Q: What does PBEsol on HSE06 geometries give for the Ga-La pair (Ga(Zr)–La(Zr)) in baddeleyite (ZrO2) (charge -1, spin 1/2, about C1 symmetry, nucleus: Zr with 7 O at 2.03 to 2.37 Å, 2.14 Å from the atom with the most spin) (remark: this charge is never the stable one)?
A: The quadrupole coupling eQVzz/h of ⁹¹Zr is -40.0 MHz and the net spin on the atom (in its Voronoi cell) is -0.013 electrons.